Computed values

| Formula | Symmetry | Case | Theory | Remark | Result |
|---|---|---|---|---|---|
| gas-phase cleavage of the parent ion TaH2F2⁺ into the fragment ion TaH2F⁺ and atomic F | - | - | ωB97M-V//ωB97X-D3(BJ) | not checked against measurements | energy of dissociation at 0 K 6.48 eV |
| a-Al2O3 with OH coverage of 7.2 nm⁻² | - | Cl atom (bonded to Sn; Cl-Sn 2.39 Å; one of 2 alike) of intact adsorbed SnCl4, adsorbed at an areal density of 0.90/nm² | r2SCAN on r2SCAN+rVV10 geometries | one small patch, and a learned potential made the glass; the surface is metastable, as it has a lower form | net Bader charge of the chlorine atom in the ground state -0.60 e; Bader charge of Cl with the core hole (hole charge included) 0.06 e; Bader electrons gained by the adsorbate upon core-hole creation (overestimates the charge transfer) 0.17 |
| α-cristobalite SiO2(101) with 4.9 single silanols per nm² | - | O atom (in CF2O; bonded to C, and to Si of the surface) of reacted COF2 (turned into CHF2O2 (with OH from the slab, on Si)), coverage 0.61 per nm² | r2SCAN ΔSCF on r2SCAN+rVV10 geometries | its lab check passed, but had no case like this; other products may be lower | O 1s BE (vs. E_vac of the adsorbate-free surface, one-point calibration to experiment) 538.94 eV; E_B(O 1s) − E_B(substrate O 1s) 0.97 eV; O 1s BE shift from the substrate line (initial-state part only) 0.70 eV; final-state component of the O 1s CLS (referenced to the substrate line) 0.27 eV |
| gas-phase dissociative electron attachment e⁻ + Sn(OEt) → Sn⁻ + OEt | - | - | ωB97M-V//ωB97X-D3(BJ) | not checked against measurements; a structure keeps a stray imaginary mode | 0 K thermochemical threshold energy 1.96 eV |
| clean RuAl(110) | - | surface Al atom (bonded to 6 Ru and Al, and to O of the adsorbate; 0.1 Å above the adsorbate-free surface's top heavy atom) beside reacted NO (split into N (on Al and Ru) and O (on Al and Ru)), adsorbed at an areal density of 1.00/nm² | RPBE ΔSCF on r2SCAN+rVV10 geometries | its lab check passed, but had no case like this; its calibration, in a metal, may not carry over; other products may be lower | Fermi-referenced Al 2p3/2 XPS binding energy calibrated to a single measured peak 72.17 eV |
| short-circuited Rh/PbTiO3/Rh heterostructure (tetragonal P4mm film, all layers (001)-oriented) | - | 17 cation planes thick, ending in PbO, fcc Rh strained to fit the film, abrupt single-domain model, planes counted from the interface that the polarization points away from | r2SCAN+rVV10 | not checked against measurements | polar cation–anion offset (out of plane, cation plane no. 7) 0.47 Å; polar cation–anion offset (out of plane, cation plane no. 8) 0.34 Å; polar cation–anion offset (out of plane, cation plane no. 9) 0.47 Å; polar cation–anion offset (out of plane, cation plane no. 10) 0.34 Å; polar cation–anion offset (out of plane, cation plane no. 11) 0.47 Å; polar cation–anion offset (out of plane, cation plane no. 12) 0.34 Å |
| wurtzite AlN | P63mc | B on Al's site next to Be on Al's site, charge -1, C1 symmetry, atom: the defect's Be, with 4 N as neighbours | r2SCAN meta-GGA | - | single-atom spring constant k_max along the stiffest direction with all other atoms clamped 10.8 eV/Å²; on-site IFC (intermediate axis, other atoms fixed) 9.76 eV/Å²; on-site IFC (softest axis, other atoms fixed) 6.46 eV/Å² |
| process H2O2 + GeH2(SiH3)2 → GeH2(OOH)(SiH3) + SiH4 in the aqueous phase | - | undissociated solutes at 1 mol L⁻¹ in pure water, no explicit solvent molecules | ωB97M-V/C-PCM//B3LYP-D4 | checked against only a few measurements | ΔG of reaction (25 °C) 2.1 kJ mol⁻¹ |
| CH3CCHCCH2 on oxygen-covered, Al-terminated θ-CuAl2(001) (O coverage 10.9 nm⁻²) | - | supercell area of 1.46 nm² | rev-vdW-DF2 | the surface itself rearranges; the layer rearranges into a higher form than its reference, and a lower one may exist; the layer has a lower arrangement that the search missed; may include a further rebuilding of the surface | Bader net charge Q_ads -2.94 e; ΔΦ (after minus before adsorption) -0.42 eV; wavenumber of the stiffest harmonic adsorbate mode 2997 cm-1 |
| OH/NH-terminated β-Si3N4(0001) with 6.0 OH nm⁻² and 6.0 NH nm⁻² | - | surface N atom (bonded to 3 Si; 1.2 Å below the surface's top heavy atom; one of 3 alike) | r2SCAN+rVV10 | the surface is metastable, as it has a lower form | interatomic distance between bonded N and Si atoms 1.72 Å |
| amorphous InGaZnO4 | - | Zn atom (bonded to 4 O; 2.34 Å from the defect) at an O vacancy holding one H (charge -1; as H on metal; the missing O was bonded to 1 In and 2 Ga; nearest metals Ga at 1.5 Å, Zn at 1.6 Å, Zn at 2.3 Å, Ga at 2.5 Å and Ga at 3.0 Å) | r2SCAN meta-GGA | such values missed their lab check; a learned potential made the glass; metals trap two of the electrons, and in HSE06 such forms are almost never as stable as charge +1; the sign means little, as η is near 1 | ⁶⁷Zn quadrupole coupling constant (C_Q) 30.1 MHz; η_Q 0.92 |
| Cl_Si in tetragonal MoSi2(110) (Mo/Si termination, site depth 2.3 Å) | - | - | r2SCAN+rVV10 on rescaled rev-vdW-DF2 geometries | the same calculation in rev-vdW-DF2 missed its lab check on pure metals | reaction energy for substituting Cl for Si, consuming HCl(g) and yielding ½ H2(g) and Si(s) 3.96 eV; energy change on moving the impurity to this site from an equivalent site 4.5 Å below the surface -0.29 eV |
| trigonal tellurium | - | Ru_i defect, best-case growth conditions for incorporation, μ_Ru = -1.24 eV with the elemental standard state as zero | r2SCAN+rVV10 with HSE06 band edges | an unsure finite-size correction; a lower state may be missing; not checked against measurements | formation energy at the VBM for charge state +2 2.05 eV; formation energy at the VBM for charge state +1 2.27 eV; formation energy at the VBM for charge state 0 2.65 eV; formation energy at the VBM for charge state -1 3.10 eV; ΔH_f (E_F = E_VBM + E_g/2) 2.58 eV |
| gaseous GaMe(OEt)⁻ | - | singlet, anion of: ethoxo(methyl)gallium | ωB97X-D3(BJ) | - | distance from central Ga to ligand C 2.076 Å; R_Ga–O 1.922 Å; angle subtended at Ga by C and O 93 degrees |
| the reaction Ru(PF2)2(PF3)* → Ru(PF2)2* + PF3* on Ru(0001) | - | - | harmonic transition-state theory on RPBE//rev-vdW-DF2 | - | common logarithm of the rate constant of the back reaction in s⁻¹ per site, at 300 °C and unit coverages 7.9 |
| bare Al(111) surface | - | reaction Mo(CO)6 → Mo(CO)5* + CO* (dissociative adsorption), 1.10 nm² supercell | RPBE//r2SCAN+rVV10 | not checked against measurements | adsorption energy of the reactant before it reacts (negative values mean binding) 0.19 eV; energy change on going from the separated reactants to the product 0.74 eV; reaction energy for the lowest-energy site found, from separated reactants to product 0.58 eV |
| neutral H atom interacting with a neutral Al atom in vacuum | - | b = 0 trajectory on the lowest electronic state found, as a function of relative translational energy | scalar-relativistic r2SCAN | not checked against measurements | minimum approach distance at an energy of 1000 eV 0.1048 Å |
| electron-impact production of F⁺ from gaseous IrF with neutral Ir and 2 free electrons in the final state | - | - | ωB97M-V//ωB97X-D3(BJ) | not checked against measurements; includes a large, rough spin-orbit shift | 0 K thermochemical threshold energy 21.60 eV |
| gas-phase dissociative ionization e⁻ + NHMe → NMe⁺ (rearranged) + H + 2 e⁻ | - | parent molecule: methylaminyl radical | ωB97M-V//ωB97X-D3(BJ) | not checked against measurements | 0 K thermochemical threshold energy 11.14 eV |
| bare W(110) surface | - | reaction MoO2Cl2 → MoO2Cl* + Cl* at a full inhibitor layer of 3-hexyne (bound by hexyne → C6H9* + ½ H2; 3.4 per nm²), supercell area 1.48 nm², p_gas = 10 Pa | transition-state theory on optB88-vdW//r2SCAN+rVV10 | not checked against measurements; from a constrained structure, not a true saddle; the product can fall back, so it assumes a further step that takes 1 s; the top may be a constrained point on the way into the layer; with estimated vibrations | log10 of the net turnover frequency in s⁻¹ at 250 °C, neglecting competing reactions -2.2; log10 of the net turnover frequency in s⁻¹ at 400 °C, neglecting competing reactions -4.8; log10 of the net turnover frequency in s⁻¹ at 550 °C, neglecting competing reactions -6.5 |
| vapor-phase elimination of atomic Cl from ZrCl3I to give ZrCl2I | - | - | ωB97M-V//ωB97X-D3(BJ) | not checked against measurements | bond cleavage energy at 0 K 4.83 eV |
| gas-phase dissociation Hhfac⁺ → CF3C(OH)CHCO⁺ + CF3 | - | parent molecule: hexafluoroacetylacetone (enol) | ωB97M-V//ωB97X-D3(BJ) | not checked against measurements | energy of dissociation at 0 K 0.43 eV |
| Cu3Sn | P63/mmc, hexagonal | crystal structure from r2SCAN | r2SCAN+SOC | - | ⟨v_F⟩ 10.8 ×10⁵ m/s |
| CH3 substituting for S in freestanding monolayer 2H-WS2 | - | - | rev-vdW-DF2 | the same atoms are lower as another defect; such values missed their lab check | charge-state transition level (+/0) referenced to the VBM 1.00 eV; charge-state transition level (+/0) under the CBM 0.87 eV; (+1/0) charge transition level relative to the vacuum level -4.93 eV; charge-state transition level (0/−) referenced to the VBM 1.68 eV; charge-state transition level (0/−) under the CBM 0.18 eV; (0/-1) charge transition level relative to the vacuum level -4.25 eV |